We ran PBEsol on Ru adatom at a close-packed Cu(100) step (remark: the same calculation in r2SCAN+rVV10 missed its lab check on metal adatoms; the adatom is metastable, as it's lower once it enters or rearranges the surface) and found that its adatom adsorption energy at the lower step edge, referenced to the isolated atom (negative if bound) is -5.169 eV. When a single Ir adatom at an A-type step on Ir(111) with Ge in every other edge site is calculated with PBEsol (remark: the same calculation in r2SCAN+rVV10 missed its lab check on metal adatoms; the adatom is metastable, as it's lower once it enters or rearranges the surface; the added element's arrangement is assumed), the adatom adsorption energy at the lower step edge, referenced to the isolated atom (negative if bound) is -7.584 eV. When a Ru(0001) B step with a triangular microfacet, Ti at every third edge position and a single Ru adatom at it is calculated with r2SCAN+rVV10 (remark: this method missed its lab check on metal adatoms; the adatom is metastable, as it's lower once it enters or rearranges the surface; the program warned about an electronic state; functionals disagree on its spin; the slab's magnetism may be an artefact; the added element's arrangement is assumed), the adatom adsorption energy at the lower step edge, referenced to the isolated atom (negative if bound) is -5.885 eV. We ran r2SCAN+rVV10 on one adsorbed Rh atom at a B-type step (triangular microfacet) of Rh(111) with an alternating Rh–Ta step edge (remark: this method missed its lab check on metal adatoms; the slab's magnetism may be an artefact; the added element's arrangement is assumed) and found that its adatom adsorption energy at the lower step edge, referenced to the isolated atom (negative if bound) is -5.505 eV.